Simulation summary

When orthorhombic Pb₂ZnO₃ (Immm) is calculated with PBEsol (remark: without LO-TO splitting), the highest phonon wavenumber at q = 0 (without LO–TO splitting) is 498 1/cm.
When monoclinic InMoO₄F (C2/m) (at 1.5 GPa) is calculated with HSE06+BSE, the electron–hole binding energy of the lowest direct excitonic state is 1.960 eV, the spectral position of the lowest-energy bright exciton is 4.023 eV and the n_BSE(589 nm) is 1.873.
When monoclinic Co₄CuAgAl₄ (Pm) is calculated with MS-B86bl (remark: doubtful: it includes the strain energy of another functional's geometry), the E_f is -0.09 eV atom⁻¹.
When Al5As4Sb (Imm2) is calculated with PET-OMAD-S (machine-learned potential), the G_Hill is 34.36 GPa, the Young's modulus E in the Hill approximation is 87.20 GPa, the Poisson's ratio (Voigt–Reuss–Hill average) is 0.269, the Vickers hardness (empirical model) is 5.188 GPa, the longitudinal acoustic velocity (polycrystalline average) is 5.316 km s⁻¹ and the polycrystalline transverse sound velocity is 2.989 km s⁻¹.
When tetragonal NaCuC₂ (P4/mmm) (-1% uniaxial strain along [100]) is calculated with mBEEF, the strain energy E_s is 0.558 meV/atom and the uniaxial tensile stress (negative in compression) is -0.843 GPa.
When tetragonal CaTiN₂ (I4̄2d) is calculated with DD-RSH-CAM, the theoretical bandgap energy is 4.26 eV.
We ran LAK on rhombohedral Ti₂GaO (R3m) (remark: doubtful: it includes the strain energy of another functional's geometry) and found that its E_f is -1.53 eV atom⁻¹.
We ran PBEsol+SOC on tetragonal ZrAu (P4/mmm) and found that its theoretical bandgap energy is 0.00 eV.
When tetragonal AgMn₂InTe₄ (I4̄2m) (+1.5% biaxial strain in the (001) plane, other dimensions held) is calculated with r2SCAN, the maximum site-projected spin moment is 4.494 μB, the strain energy E_s is 3.861 meV/atom and the average in-plane stress (σ_xx + σ_yy)/2 (tensile > 0) is 1.228 GPa.
When LiPd2Si (Fm-3m) is calculated with MS1, the mean atomic volume is 12.6 Å^3/atom.
When MoPt4 (I4/m) is calculated with HSE12, the electronic density of states near the Fermi level (within about 0.2 eV) is 0.572 states/eV per atom.
When tetragonal Zr₂PdAu (P4/mmm) is calculated with GAM, the mean atomic volume is 19.6 Å^3/atom.
When monoclinic Mg₂CdZnSe₄ (Cm) (-0.8% biaxial strain in the (001) plane) is calculated with r2SCAN, the theoretical bandgap energy is 2.16 eV.
We ran PBEsol on Sr2Ag2Al (Immm) and found that its longitudinal acoustic velocity (polycrystalline average) is 3.606 km s⁻¹, its polycrystalline transverse sound velocity is 1.896 km s⁻¹ and its Θ_D (elastic) is 212.6 K.
When tetragonal CdZnSn₂Bi₄ (I4̄) (at 4.5 GPa) is calculated with HSE06, the electronic density of states near the Fermi level (within about 0.2 eV) is 0.018 states/eV per atom.
We ran PBEsol on tetragonal LaMgPtGe₂ (I4̄m2) and found that its electronic density of states near the Fermi level (within about 0.2 eV) is 0.250 states/eV per atom, its G_Hill is 57.75 GPa, its Young's modulus E in the Hill approximation is 145.7 GPa, its elastic constant C11 is 165.7 GPa, its elastic constant C12 is 64.22 GPa and its elastic constant C13 is 71.21 GPa.
When monoclinic ZnInGaTe₂Se₂ (C2) is calculated with MACE-MPA-0 (machine-learned potential), the E_f is -0.51 eV atom⁻¹.
We ran WC on tetragonal AgAuSn₂ (P4/mmm) and found that its electronic density of states near the Fermi level (within about 0.2 eV) is 0.436 states/eV per atom.
When cubic Ti₆PdPt (Pm3̄) is calculated with r2SCAN (remark: without LO-TO splitting), the highest phonon wavenumber at q = 0 (without LO–TO splitting) is 299 1/cm.
We ran SevenNet-l3i5 (machine-learned potential) on monoclinic InAl₄Sb₂P₃ (Cm) and found that its bulk modulus B_0 is 61 GPa.
We ran rVV10 on trigonal HfPt₄Se₉Te (P3m1) (+0.8% biaxial strain in the (0001) plane) (remark: without LO-TO splitting) and found that its highest phonon wavenumber at q = 0 (without LO–TO splitting) is 211 1/cm.
When LaRu2Al2 (I4/mmm) is calculated with PET-OMAD-S (machine-learned potential), the mean atomic volume is 18.7 Å^3/atom.
We ran HSE06 on orthorhombic K₂PdClBr₃ (Amm2) and found that its ρ_calc is 3.209 g/cm^3, its avg. NN distance r_NN is 2.652 Å, its unit cell dimension a is 4.325 Å, its unit-cell edge length b is 10.25 Å, its cell length c is 10.73 Å and its avg. distance from K to its 8 NNs is 3.409 Å.
When MoNi3 (P63/mmc) is calculated with r2SCAN, the E_f is 0.01 eV atom⁻¹.